Relaxed structures from a DFT study of Ge on As's site at the As core of the 30° Shockley partial in BAs (F-43m)

They can include metastable forms and reference structures, such as a clean host or a free molecule. Learned potentials proposed many of the starting structures, and made any amorphous part.

The defect in the dipole's cell (As287B288Ge), relaxed in r2SCAN:
576
Lattice="18.0959 -16.6167 0.8433 17.1672 16.6167 -0.6945 0 0 13.5337" pbc="T T T"
As 10.553 7.949 -0.266
B 12.528 8.635 -0.169
B 24.258 8.641 -0.211
B 14.575 3.105 -0.056
As 14.525 5.178 -0.114
As 20.397 5.179 -0.093
B 16.481 5.866 -0.092
B 22.336 5.877 -0.138
As 16.463 7.939 -0.105
As 22.317 7.939 -0.148
B 18.418 8.625 -0.101
As 12.546 10.72 -0.148
As 18.425 10.698 -0.078
B 14.522 11.398 -0.087
B 20.376 11.385 -0.098
As 18.507 2.414 -0.019
B 20.443 3.11 -0.046
As 14.572 13.474 -0.017
As 20.408 13.458 -0.042
B 16.546 14.168 0.006
As 10.89 -0.376 0.14
As 16.662 -0.351 0.089
B 12.793 0.33 0.081
B 18.592 0.341 0.068
B 22.656 -2.407 0.225
B 10.932 -2.464 0.254
As 24.711 -5.854 0.381
B 9.054 -5.298 0.404
As 9.042 -3.275 0.389
As 26.688 -3.018 0.422
As 7.09 -5.932 0.497
B 26.683 -5.131 0.472
B 5.18 -2.468 0.604
As 5.227 -0.361 0.741
B 28.708 -2.375 0.774
B 3.339 0.349 0.831
As 34.775 -0.355 0.972
B 32.858 0.353 1.02
As 3.548 2.432 1.01
B 5.554 3.114 1.083
As 28.854 -0.296 1.157
As 5.595 5.19 1.161
B 29.116 3.184 1.297
As 29.14 5.234 1.325
B 7.581 5.854 1.321
B 25.253 5.914 1.444
B 9.566 8.661 1.391
As 9.646 2.357 1.499
As 27.182 2.522 1.488
As 11.562 5.168 1.495
As 23.321 5.195 1.54
As 13.515 7.945 1.54
As 25.239 7.962 1.45
As 21.434 2.422 1.646
B 11.604 3.088 1.565
B 23.36 3.128 1.583
As 17.469 5.176 1.61
B 13.527 5.865 1.558
B 19.416 5.865 1.599
As 19.396 7.934 1.586
B 15.481 8.63 1.582
B 21.342 8.623 1.556
As 15.494 10.706 1.607
As 21.343 10.687 1.574
B 17.456 11.394 1.624
As 8.08 -0.559 1.694
B 21.533 0.349 1.729
As 15.573 2.412 1.662
B 17.518 3.104 1.66
As 17.499 13.469 1.687
B 19.457 14.163 1.676
B 17.751 -13.475 1.846
As 13.745 -0.359 1.803
As 19.6 -0.348 1.762
As 25.398 -0.295 1.753
B 9.895 0.306 1.816
B 15.676 0.34 1.772
As 15.794 -14.173 1.857
As 17.8 -11.402 1.91
B 19.763 -10.713 1.926
B 15.867 -7.944 1.948
As 15.851 -5.875 1.936
B 17.798 -5.184 1.925
As 11.907 -3.138 1.947
As 17.752 -3.113 1.875
B 13.836 -2.432 1.887
B 19.698 -2.421 1.872
B 13.916 -10.698 1.96
As 13.92 -8.635 1.978
As 19.781 -8.637 1.952
B 21.745 -7.95 1.994
As 21.739 -5.871 1.976
B 11.945 -5.207 1.991
B 23.701 -5.173 2.038
As 23.668 -3.093 1.967
B 25.621 -2.358 2.023
As 25.695 -8.662 2.141
B 10.025 -7.979 2.08
As 10.014 -5.93 2.085
B 8.074 -2.558 2.082
As 27.678 -5.855 2.208
B 6.118 -5.248 2.213
As 6.134 -3.193 2.248
B 27.168 0.569 2.175
B 29.664 -5.194 2.376
B 6.345 0.31 2.414
As 29.707 -3.113 2.451
B 31.709 -2.44 2.525
As 2.383 -0.359 2.503
B 0.464 0.349 2.554
As 31.904 -0.355 2.696
B 30.026 0.349 2.779
As 6.555 2.38 2.768
As 30.082 2.452 2.93
B 28.17 5.922 3.038
B 8.576 3.026 3.092
B 26.209 3.286 3.14
As 8.578 5.135 3.058
As 26.208 5.291 3.133
As 10.553 7.951 3.118
B 10.553 5.852 3.151
B 22.343 5.875 3.244
As 22.321 7.938 3.235
B 12.526 8.637 3.217
B 24.266 8.63 3.171
As 12.543 10.723 3.239
As 12.618 2.4 3.305
As 24.326 2.458 3.279
B 14.571 3.101 3.33
B 20.451 3.108 3.336
As 14.523 5.176 3.27
As 20.402 5.178 3.289
B 16.48 5.865 3.292
As 16.463 7.938 3.277
B 18.419 8.626 3.281
As 18.428 10.699 3.304
B 14.519 11.399 3.301
B 20.382 11.387 3.284
As 20.419 13.461 3.338
B 18.615 0.342 3.447
B 24.363 0.368 3.391
As 18.514 2.414 3.363
As 14.565 13.476 3.374
B 16.538 14.168 3.395
As 18.704 -14.176 3.528
As 16.681 -0.35 3.468
As 22.478 -0.337 3.46
B 12.74 0.329 3.485
B 14.85 -13.465 3.575
B 20.68 -13.478 3.55
As 14.882 -11.396 3.631
As 20.735 -11.404 3.62
B 16.832 -10.707 3.611
As 16.844 -8.635 3.635
B 18.798 -7.947 3.639
As 18.785 -5.874 3.626
B 14.87 -5.189 3.627
B 20.74 -5.185 3.648
As 14.826 -3.12 3.58
As 20.695 -3.112 3.59
B 10.925 -2.457 3.645
B 16.763 -2.423 3.554
B 22.642 -2.407 3.612
As 10.807 -0.39 3.551
B 22.711 -10.722 3.682
As 11.005 -8.651 3.746
As 22.734 -8.639 3.703
B 12.946 -7.95 3.682
As 12.93 -5.887 3.671
B 24.708 -7.952 3.798
As 24.713 -5.855 3.763
B 9.03 -5.236 3.792
As 9.011 -3.169 3.785
As 26.703 -3.032 3.799
As 7.089 -5.929 3.881
B 26.689 -5.138 3.853
B 5.206 -2.475 3.987
B 27.229 0.565 4
B 28.736 -2.392 4.136
As 5.343 -0.386 4.101
B 3.414 0.341 4.185
As 34.748 -0.355 4.382
As 28.987 -0.32 4.418
B 32.826 0.352 4.434
As 3.561 2.428 4.385
B 5.561 3.104 4.455
As 5.6 5.187 4.537
B 29.135 3.192 4.647
As 27.214 2.513 4.719
As 29.147 5.237 4.698
B 7.583 5.853 4.702
B 9.565 8.662 4.776
As 9.62 2.354 4.889
B 11.594 3.081 4.95
As 11.557 5.164 4.88
As 23.319 5.197 4.933
B 13.525 5.861 4.942
B 25.251 5.916 4.856
As 13.515 7.941 4.922
As 25.239 7.964 4.853
B 21.341 8.62 4.939
As 25.525 -0.28 5.013
As 15.578 2.413 5.042
As 21.43 2.422 5.038
B 17.521 3.105 5.041
B 23.355 3.13 4.974
As 17.47 5.176 4.991
B 19.416 5.865 4.98
As 19.395 7.933 4.968
B 15.481 8.627 4.965
As 15.496 10.703 4.989
As 21.338 10.683 4.96
B 17.459 11.392 5.005
B 15.689 0.341 5.142
B 21.514 0.349 5.138
As 17.504 13.467 5.066
B 19.463 14.162 5.054
As 15.786 -14.173 5.249
B 17.747 -13.474 5.236
As 13.766 -0.359 5.168
As 19.59 -0.348 5.165
B 9.799 0.299 5.247
As 17.798 -11.401 5.295
B 13.92 -10.695 5.339
B 19.761 -10.711 5.312
As 19.781 -8.635 5.336
B 15.868 -7.943 5.332
As 15.851 -5.875 5.32
B 17.798 -5.185 5.309
As 11.916 -3.142 5.325
As 17.751 -3.113 5.26
As 23.681 -3.081 5.345
B 13.842 -2.433 5.266
B 19.695 -2.421 5.259
As 13.923 -8.633 5.361
B 21.747 -7.946 5.379
As 10.017 -5.933 5.449
As 21.742 -5.866 5.359
B 11.948 -5.21 5.369
B 23.708 -5.166 5.419
B 25.646 -2.345 5.386
As 25.695 -8.663 5.524
B 10.025 -7.981 5.452
B 8.045 -2.564 5.546
As 27.675 -5.853 5.595
B 6.113 -5.257 5.601
As 6.115 -3.207 5.649
B 29.657 -5.188 5.765
As 29.693 -3.102 5.847
B 31.69 -2.434 5.917
As 8.036 -0.56 5.914
As 2.414 -0.36 5.863
B 0.496 0.35 5.917
B 6.231 0.333 5.856
As 31.805 -0.342 6.111
B 29.855 0.382 6.201
As 6.529 2.396 6.165
As 30.032 2.464 6.32
As 8.573 5.139 6.445
B 28.176 5.908 6.418
B 8.569 3.033 6.484
B 26.27 3.117 6.512
As 26.243 5.2 6.509
B 10.552 5.852 6.536
As 10.553 7.95 6.501
B 22.337 5.877 6.629
As 22.318 7.939 6.619
B 12.528 8.635 6.598
B 24.258 8.639 6.555
As 12.545 10.719 6.619
B 24.513 0.38 6.74
As 12.628 2.403 6.685
As 18.509 2.414 6.747
As 24.349 2.44 6.654
B 14.578 3.105 6.71
B 20.444 3.11 6.721
As 14.526 5.178 6.653
As 20.398 5.179 6.673
B 16.482 5.866 6.675
As 16.463 7.938 6.661
B 18.419 8.625 6.665
As 18.425 10.697 6.689
B 14.522 11.398 6.68
B 20.377 11.384 6.67
As 14.571 13.474 6.75
As 20.403 13.456 6.726
As 22.559 -0.337 6.82
B 12.801 0.332 6.845
B 18.595 0.341 6.835
B 16.545 14.168 6.772
As 18.714 -14.176 6.907
B 20.688 -13.48 6.929
B 16.758 -2.424 6.939
As 10.905 -0.385 6.919
As 16.665 -0.351 6.855
B 14.826 -13.471 6.963
As 14.874 -11.398 7.016
As 20.738 -11.405 7
B 16.828 -10.709 6.996
As 16.843 -8.636 7.019
B 18.798 -7.946 7.023
As 18.787 -5.872 7.009
B 14.866 -5.19 7.011
B 20.744 -5.182 7.03
As 14.822 -3.12 6.965
As 20.702 -3.107 6.971
B 10.94 -2.471 7.023
B 22.656 -2.407 6.992
B 22.715 -10.727 7.063
As 11 -8.653 7.128
As 22.735 -8.641 7.085
B 12.943 -7.953 7.065
As 12.926 -5.889 7.056
As 24.711 -5.854 7.148
B 24.708 -7.952 7.181
B 9.053 -5.302 7.168
B 26.683 -5.131 7.239
As 9.051 -3.281 7.165
As 26.688 -3.018 7.189
As 7.09 -5.934 7.265
B 5.177 -2.473 7.376
B 28.708 -2.375 7.541
As 5.228 -0.37 7.514
B 3.342 0.352 7.596
As 34.771 -0.354 7.738
B 32.855 0.353 7.786
As 3.548 2.435 7.778
As 28.853 -0.296 7.924
B 5.555 3.11 7.854
As 5.596 5.19 7.927
B 29.116 3.184 8.064
As 29.14 5.233 8.092
B 7.582 5.855 8.089
B 25.253 5.913 8.21
As 25.24 7.961 8.217
B 9.566 8.661 8.158
As 9.648 2.364 8.269
As 27.182 2.522 8.255
B 11.608 3.091 8.332
B 23.361 3.128 8.35
As 11.563 5.17 8.263
As 23.322 5.195 8.307
B 13.528 5.866 8.325
As 13.516 7.945 8.307
B 15.481 8.63 8.349
B 21.342 8.622 8.323
As 21.341 10.686 8.343
As 15.575 2.413 8.429
As 21.435 2.422 8.413
B 17.519 3.104 8.426
As 17.469 5.176 8.376
B 19.416 5.865 8.365
As 19.395 7.934 8.353
As 15.493 10.706 8.374
B 17.456 11.393 8.391
B 19.455 14.163 8.444
As 8.095 -0.565 8.525
As 19.601 -0.348 8.529
As 25.398 -0.295 8.52
B 15.68 0.341 8.536
B 21.533 0.349 8.496
As 17.498 13.468 8.454
As 15.793 -14.172 8.624
B 17.75 -13.474 8.613
As 17.753 -3.113 8.642
B 19.698 -2.421 8.639
As 13.752 -0.359 8.57
B 9.909 0.311 8.579
As 17.8 -11.401 8.676
B 13.916 -10.698 8.727
B 19.762 -10.712 8.693
As 13.921 -8.635 8.745
As 19.781 -8.636 8.719
B 15.867 -7.944 8.715
As 15.851 -5.876 8.703
As 21.739 -5.87 8.743
B 17.798 -5.184 8.691
As 11.912 -3.141 8.72
As 23.668 -3.093 8.734
B 13.839 -2.432 8.653
B 10.026 -7.983 8.843
B 21.745 -7.949 8.761
B 11.947 -5.21 8.757
B 23.701 -5.173 8.805
B 25.621 -2.358 8.79
As 25.695 -8.661 8.908
As 10.017 -5.935 8.851
B 8.073 -2.574 8.851
B 27.167 0.57 8.942
As 27.678 -5.855 8.975
B 6.118 -5.252 8.982
As 6.129 -3.197 9.022
B 29.664 -5.193 9.143
As 29.706 -3.113 9.218
B 6.343 0.315 9.188
B 31.709 -2.44 9.292
As 2.379 -0.359 9.268
B 0.461 0.35 9.315
As 31.903 -0.355 9.463
B 30.026 0.349 9.545
As 6.558 2.384 9.541
As 30.082 2.453 9.697
As 8.579 5.137 9.826
B 28.17 5.922 9.804
B 8.584 3.029 9.868
B 26.209 3.287 9.907
As 26.208 5.291 9.9
B 10.555 5.854 9.919
As 10.553 7.952 9.885
B 24.266 8.629 9.938
As 24.326 2.458 10.046
As 14.524 5.177 10.037
B 22.343 5.874 10.011
As 16.463 7.939 10.044
As 22.321 7.937 10.002
B 12.527 8.638 9.984
B 18.419 8.626 10.048
As 12.543 10.724 10.006
As 12.619 2.402 10.073
As 18.514 2.414 10.13
B 14.572 3.103 10.096
B 20.451 3.108 10.103
As 20.402 5.178 10.056
B 16.48 5.865 10.058
As 18.428 10.699 10.071
B 14.519 11.4 10.068
B 20.381 11.387 10.052
As 14.565 13.476 10.14
As 20.419 13.462 10.107
As 16.681 -0.35 10.235
As 22.477 -0.337 10.227
B 12.744 0.33 10.243
B 18.614 0.342 10.214
B 24.362 0.368 10.159
B 16.538 14.168 10.163
As 18.703 -14.176 10.294
B 14.849 -13.465 10.342
B 20.679 -13.478 10.319
As 14.826 -3.12 10.348
B 16.763 -2.423 10.321
As 10.815 -0.385 10.329
As 14.882 -11.395 10.398
As 20.735 -11.404 10.387
B 16.832 -10.707 10.379
B 22.711 -10.722 10.449
As 16.844 -8.635 10.402
B 12.946 -7.95 10.448
B 18.798 -7.946 10.406
As 12.93 -5.887 10.439
As 18.785 -5.874 10.393
B 14.87 -5.189 10.394
B 20.74 -5.185 10.415
As 20.695 -3.112 10.357
B 10.923 -2.456 10.41
B 22.642 -2.407 10.379
As 11.005 -8.65 10.513
As 22.734 -8.639 10.469
As 24.714 -5.855 10.53
B 24.708 -7.952 10.566
B 9.033 -5.242 10.551
B 26.689 -5.138 10.62
As 9.011 -3.18 10.564
As 26.703 -3.032 10.566
As 7.089 -5.931 10.65
B 5.206 -2.473 10.761
B 27.229 0.565 10.767
B 28.736 -2.392 10.903
As 5.336 -0.382 10.883
B 3.407 0.341 10.943
As 34.748 -0.354 11.147
As 28.987 -0.319 11.185
B 32.826 0.352 11.199
As 3.561 2.427 11.151
B 5.56 3.106 11.228
As 5.6 5.187 11.304
B 29.135 3.193 11.414
As 27.214 2.514 11.486
As 29.146 5.238 11.465
B 7.584 5.853 11.471
B 9.566 8.662 11.543
As 11.562 5.169 11.647
B 25.251 5.917 11.623
As 25.239 7.964 11.621
As 9.632 2.354 11.657
B 11.595 3.091 11.716
B 23.355 3.13 11.741
As 23.319 5.197 11.7
B 13.527 5.866 11.709
B 19.415 5.864 11.747
As 13.516 7.944 11.69
As 19.393 7.931 11.736
B 15.482 8.629 11.732
B 21.338 8.618 11.706
As 21.336 10.679 11.727
As 25.525 -0.28 11.78
As 15.576 2.413 11.809
As 21.43 2.422 11.805
B 17.52 3.104 11.808
As 17.469 5.175 11.759
As 15.496 10.704 11.756
B 17.459 11.393 11.773
As 17.505 13.467 11.834
B 19.463 14.163 11.822
As 13.762 -0.359 11.936
As 19.589 -0.348 11.932
B 15.687 0.34 11.908
B 21.514 0.349 11.905
As 15.786 -14.173 12.016
B 17.746 -13.474 12.003
As 17.75 -3.113 12.027
B 13.84 -2.432 12.032
B 19.694 -2.421 12.026
B 9.798 0.305 11.996
As 17.798 -11.401 12.062
B 13.919 -10.695 12.107
B 19.761 -10.711 12.079
As 13.922 -8.633 12.129
As 19.781 -8.635 12.103
B 15.868 -7.943 12.099
B 21.747 -7.947 12.145
As 15.85 -5.875 12.088
As 21.742 -5.866 12.126
B 11.947 -5.209 12.136
B 17.797 -5.185 12.076
As 11.912 -3.14 12.094
As 23.681 -3.081 12.111
B 10.025 -7.98 12.218
As 10.016 -5.932 12.217
B 23.708 -5.166 12.186
B 25.646 -2.345 12.153
As 25.696 -8.663 12.291
B 8.045 -2.572 12.304
As 27.675 -5.853 12.362
B 6.106 -5.259 12.368
As 6.125 -3.212 12.416
B 29.657 -5.188 12.532
As 29.694 -3.102 12.614
Ge 8.03 -0.557 12.628
As 2.413 -0.359 12.63
B 6.224 0.343 12.625
B 31.69 -2.433 12.684
B 0.495 0.35 12.682
As 31.807 -0.342 12.878
As 6.524 2.39 12.933
B 29.856 0.382 12.968
As 30.033 2.465 13.087
B 8.566 3.028 13.246
As 8.574 5.134 13.211
B 28.176 5.91 13.186
B 26.27 3.117 13.279
As 26.242 5.201 13.276
B 10.551 5.852 13.302
As 24.349 2.441 13.421
B 24.513 0.38 13.507
As 12.626 2.402 13.451
As 22.559 -0.337 13.587
As 18.714 -14.176 13.673
B 14.826 -13.471 13.73
B 20.688 -13.481 13.696
As 14.819 -3.119 13.732
As 20.702 -3.107 13.738
B 16.757 -2.424 13.706
As 14.874 -11.398 13.783
As 20.739 -11.406 13.767
B 16.828 -10.709 13.763
B 22.715 -10.727 13.83
As 16.843 -8.636 13.786
B 12.942 -7.952 13.832
B 18.798 -7.946 13.79
As 12.924 -5.887 13.823
As 18.787 -5.872 13.776
B 14.865 -5.189 13.779
B 20.744 -5.182 13.797
As 10.998 -8.65 13.896
As 22.735 -8.641 13.852
B 24.708 -7.952 13.948
